DFT results

At the derived from G₀W₀@HSE06 level, SnAl4O7 [Pmn21, orthorhombic] shows a one-shot GW bandgap correction ΔE_g on top of HSE06 of 1.76 eV.
According to derived from G₀W₀@HSE06, HfGa2MgN4 [I-42m, tetragonal] has a one-shot GW bandgap correction ΔE_g on top of HSE06 of 0.51 eV.
According to derived from G₀W₀@HSE06, AlSiCN [P3m1] has a one-shot GW bandgap correction ΔE_g on top of HSE06 of 0.77 eV.
At the derived from G₀W₀@HSE06 level, scheelite SrWO4 [I41/a] shows a one-shot GW bandgap correction ΔE_g on top of HSE06 of 1.33 eV.
At the derived from G₀W₀@HSE06 level, ZnCd4S5 [I-4, tetragonal] shows a one-shot GW bandgap correction ΔE_g on top of HSE06 of 0.47 eV.
According to derived from G₀W₀@HSE06, AlGaSb2 [I-42d, tetragonal] has a one-shot GW bandgap correction ΔE_g on top of HSE06 of 0.23 eV.
At the derived from G₀W₀@HSE06 level, NaCuO2 [C2/m] shows a one-shot GW bandgap correction ΔE_g on top of HSE06 of 0.72 eV.
According to derived from G₀W₀@HSE06, tantalum pentoxide (Ta2O5) [C2, monoclinic] has a one-shot GW bandgap correction ΔE_g on top of HSE06 of 0.46 eV.
According to derived from G₀W₀@HSE06, Zn3HgTe4 [I-42m, tetragonal] has a one-shot GW bandgap correction ΔE_g on top of HSE06 of 0.33 eV.
According to derived from G₀W₀@HSE06, holmium oxytelluride (Ho2O2Te) [I4/mmm, tetragonal] (remark: 4f levels left out) has a one-shot GW bandgap correction ΔE_g on top of HSE06 of 0.73 eV.
According to derived from G₀W₀@HSE06, Al2Ba2CsF11 [I4/mmm, tetragonal] has a one-shot GW bandgap correction ΔE_g on top of HSE06 of 2.84 eV.
According to derived from G₀W₀@HSE06, chalcopyrite lithium gallium telluride has a one-shot GW bandgap correction ΔE_g on top of HSE06 of 0.58 eV.
At the derived from G₀W₀@HSE06 level, BeZnTe2 [P-4m2, tetragonal] shows a one-shot GW bandgap correction ΔE_g on top of HSE06 of 0.61 eV.
According to derived from G₀W₀@HSE06, In4SnO7 [Pmn21] has a one-shot GW bandgap correction ΔE_g on top of HSE06 of 0.99 eV.
According to derived from G₀W₀@HSE06, Rb4HgS3 [Cc] has a one-shot GW bandgap correction ΔE_g on top of HSE06 of 1.05 eV.
At the derived from G₀W₀@HSE06 level, Ca3BN3 [P4/mmm, tetragonal] shows a one-shot GW bandgap correction ΔE_g on top of HSE06 of 0.54 eV.
At the derived from G₀W₀@HSE06 level, Sn4S5 [C2/m, monoclinic] (start: HSE06) shows a one-shot GW bandgap correction ΔE_g on top of HSE06 of 0.40 eV.
At the derived from G₀W₀@HSE06 level, Ca2BiF [P21/c] shows a one-shot GW bandgap correction ΔE_g on top of HSE06 of 0.39 eV.
According to derived from G₀W₀@HSE06, cubic Sn2K2O3 has a one-shot GW bandgap correction ΔE_g on top of HSE06 of 0.93 eV.
According to derived from G₀W₀@HSE06, barium triselenide (BaSe3) [P-421m, tetragonal] has a one-shot GW bandgap correction ΔE_g on top of HSE06 of 0.57 eV.
At the derived from G₀W₀@HSE06 level, B3 aluminum phosphide shows a one-shot GW bandgap correction ΔE_g on top of HSE06 of 0.56 eV.
According to derived from G₀W₀@HSE06, 8H-silicon carbide [P63mc, hexagonal] has a one-shot GW bandgap correction ΔE_g on top of HSE06 of 0.57 eV.
According to derived from G₀W₀@HSE06, GaY3O6 [Cmc21, orthorhombic] has a one-shot GW bandgap correction ΔE_g on top of HSE06 of 1.01 eV.
According to derived from G₀W₀@HSE06, Pb2K2O3 [I213, cubic] has a one-shot GW bandgap correction ΔE_g on top of HSE06 of 0.88 eV.
According to derived from G₀W₀@HSE06, rocksalt barium oxide has a one-shot GW bandgap correction ΔE_g on top of HSE06 of 0.98 eV.
According to derived from G₀W₀@HSE06, ZnMg2S3 [Cc, monoclinic] has a one-shot GW bandgap correction ΔE_g on top of HSE06 of 0.94 eV.